Within DFT-r2SCAN, tetragonal LiRu2B2 in P4/mbm, #127 is found to have a ΔHf of -0.36 eV per atom. Within DFT-HSE06, tetragonal SrMgCuSi2 in I-4m2, #119 is found to have a ΔHf of -0.32 eV per atom. Within PET-OMat-S (machine-learned potential), LaIrP in I41md is found to have a ΔHf of -1.19 eV per atom. Within DFT-r2SCAN, monoclinic ScInZr4N6 in C2/m, #12 is found to have a ΔHf of -1.61 eV per atom. Within DFT-PBEsol, tetragonal VAu2 in I4/mmm, #139 (remark: not the ground state) is found to have a ΔHf of -0.01 eV per atom. Within r2SCAN+rVV10, trigonal Ca2MnI6 in P-31m, #162 is found to have a ΔHf of -1.77 eV per atom. cubic AuNiSb in F-43m, #216 was studied in MS2, where its ΔHf equals -0.12 eV per atom. triclinic YBrCl2 in P1, #1 was studied in HSE06+D3(BJ), where its ΔHf equals -2.51 eV per atom.